According to DFT (PBEsol), HgZn4SSe4 [I-4m2] has a bulk modulus of 64 GPa.
According to DFT (PBEsol), MgPdZn intermetallic [Amm2] has a polycrystalline longitudinal sound velocity of 4.780 km/s, an isotropic aggregate VS of 2.526 km/s and a Debye temperature from elastic constants of 340.2 K.
According to r2SCAN meta-GGA, Mg2Cd3SSe4 [R3m] (-0.75% biaxial strain in the (0001) plane) has a unit-cell edge length a of 4.212 Å, a c of 52.39 Å, a ρ_calc of 4.540 g/cm3, a mean NN distance of 2.575 Å, a shortest center-to-vertex distance in the Mg coordination polyhedron of 2.523 Å and a maximum distance from Mg to its first-shell neighbors of 2.573 Å.
According to HISS, AgYZn4 intermetallic [P6/mmm] (remark: without LO-TO splitting) has a highest Γ-point phonon frequency of 196 cm^-1.
At the DFT (PBEsol) level, CaLaPb6 intermetallic [Fm-3m] shows an atomic volume of 28.9 Å³/atom.
At the DFT (PBEsol) level, GaAl2PSb2 [P3m1] (on the lattice of GaAl2PAs2) shows a DOS near EF (about ±0.2 eV) of 0.078 states/eV per atom.
At the r2SCAN meta-GGA level, the rubidium scandium telluride RbScTe2 [P63/mmc] (+0.8% biaxial strain in the (0001) plane) shows an atomic volume of 34.7 Å³/atom.
At the r²SCAN+D3(BJ) level, MgSb2F12 [P-1] shows a computed energy gap of 5.59 eV.
According to r2SCAN meta-GGA, the magnesium lanthanum palladium silicide MgLaPd2Si [I-4m2] has an atomic volume of 19.8 Å³/atom.
According to r2SCAN meta-GGA, VMo3N4 [P-6m2] has a unit-cell edge length a of 2.812 Å, a c of 11.23 Å, a ρ_calc of 8.528 g/cm3, a mean NN distance of 2.115 Å, a shortest center-to-vertex distance in the Mo coordination polyhedron of 2.121 Å and a maximum distance from Mo to its first-shell neighbors of 2.223 Å.
According to HSE06 hybrid DFT, Fr2CuAgSO3 [Cm] has a ΔEf of -0.59 eV per atom.
At the r2SCAN meta-GGA level, Ga2Al2AsP2Sb [Cmm2] shows a conduction-band effective mass of 0.18 m0.